First-principles data

formula & symmetry & case & method & remark & result & measured \\
\hline
(100)-oriented Au3Pd4Sc surface & No. 139 & film 8.2 angstroms in thickness & HISS & - & average DOS within approximately ±0.2 eV of the Fermi level 0.150 states/eV per atom & - \\
(110)-oriented PdCsCl3 surface & No. 72 & film 8.3 angstroms in thickness & WC & - & E_vac − E_VBM 5.43 eV & - \\
(110)-oriented SnGa2Te surface & No. 122 & film 8.7 angstroms in thickness & HISS+SOC & - & computed electronic band gap 1.02 eV & - \\
In3Pt12Fe & No. 123 & neutral platinum vacancy (site 1 of 5), 32-site supercell, all Δμ = 0 relative to the elemental phases & PBEsol & - & formation enthalpy 1.82 eV & - \\
Cu5In & P-62m & (10-10) surface, 11.9 Å film & r2SCAN & - & γ_surf 1.65 J m⁻² & - \\
AlInSb2 & No. 6 & gallium atom occupying an indium lattice site (site 3 of 3), 1/12 substitution & PBEsol & - & ΔE_sub -0.07 eV & - \\
(11-20)-oriented ZnSe surface & No. 160 & film 10.0 angstroms in thickness & HISS & - & computed minimum direct band gap 3.308 eV & bulk ZnSe (zincblende, F-43m): band gap 2.7 eV (298 K) \\
SnNi7 & No. 225 & neutral nitrogen interstitial defect, 32-site supercell, μ_Sn at the Sn-rich limit & OFR2 & doubtful: it includes the strain energy of another functional's geometry & formation enthalpy -0.29 eV & - \\
(10-11)-oriented ThNa2As2 surface & No. 164 & film 6.9 angstroms in thickness & HISS & - & computed minimum direct band gap 1.003 eV & - \\
Ti3Sb & No. 139 & - & PBEsol+DMFT & - & largest lasting magnetic moment of any d shell in the paramagnetic regime 0.600 μB; maximum instantaneous local moment of a d shell 1.753 μB & - \\
InSnO4 & No. 119 & lead atom occupying a tin lattice site, 1/5 substitution & r2SCAN+D3(BJ) & doubtful: it includes the strain energy of another functional's geometry & ΔE_sub 2.87 eV & - \\
Ti4IrAu & P4/mmm & (110) surface, 4.3 Å film & LDA & doubtful: it includes the strain energy of another functional's geometry & γ_surf 2.48 J m⁻² & - \\
(001)-oriented Fe4Mn surface & No. 69 & film 9.9 angstroms in thickness & HSEsol & doubtful: it includes the strain energy of another functional's geometry & γ_surf 1.78 J m⁻² & - \\
SnCrO2 & No. 194 & bismuth atom occupying a tin lattice site, 1/8 substitution & PBEsol & - & average DOS within approximately ±0.4 eV of the Fermi level 0.195 states/eV per atom; spin polarization ratio near the Fermi energy 41.59 %; total spin magnetic moment of the cell 23.57 μB; highest spin moment of any atom 2.562 μB & - \\
ZnCN2 & No. 122 & cadmium atom occupying a zinc lattice site, 1/12 substitution & r2SCAN & - & ΔE_sub 0.78 eV & - \\
BiAg3Te4 & No. 12 & - & HSE06 & - & average DOS within approximately ±0.4 eV of the Fermi level 0.343 states/eV per atom & - \\
(11-20)-oriented Li2Ba2SbBi surface & No. 187 & film 9.8 angstroms in thickness & PBEsol & - & computed minimum direct band gap 0.624 eV & - \\
HgLiCsSe2 & No. 119 & cobalt atom occupying a lithium lattice site, 1/5 substitution & HSE06 & - & ΔE_sub 2.28 eV & - \\
Ga3PAsSb & No. 115 & tin atom occupying an arsenic lattice site, 1/4 substitution & HSE06 & doubtful: it includes the strain energy of another functional's geometry & ΔE_sub 1.75 eV & - \\
(10-10)-oriented Pb3MgS4 surface & No. 166 & film 5.8 angstroms in thickness & LDA & - & EA 4.60 eV & - \\
Sr3BaS4 & No. 123 & neutral sulfur vacancy (next to 6 Sr), 32-site supercell, all Δμ = 0 relative to the elemental phases & MACE-MPA-0+D3(BJ) (machine-learned potential) & - & formation enthalpy 5.07 eV & - \\
Sr2NH & No. 166 & - & PET-MAD-S 1.6+D3(BJ) (machine-learned potential) & - & volume per atom 19.4 Å^3/atom & - \\
MgSc2Zn & P4/mmm & neutral O interstitial, 32-atom cell, from the pure elements & r2SCAN & - & formation enthalpy -5.25 eV & - \\
(110)-oriented Al3NiCo2 surface & No. 123 & film 8.0 angstroms in thickness & r2SCAN & - & average DOS within approximately ±0.2 eV of the Fermi level 0.572 states/eV per atom & - \\